DFT results

According to DFT (PBEsol), N4Sc2SnZn in Pm, monoclinic has an average distance d_avg from Sc to the 4 nearest atoms of 2.085 Å.
According to DFT (PBEsol), Al2N3Sc in Cm, monoclinic has an average distance d_avg from Sc to the 4 nearest atoms of 2.045 Å.